Calculated properties

Li2BiNbO6 (R-3, rhombohedral) | MACE-MPA-0+D3(BJ) (machine-learned potential) | atomic volume: 12 Å^3/atom
Pb2BiNbO6 (P4/mmm), at 2 GPa | r²SCAN | ΔV/V: -1.520 %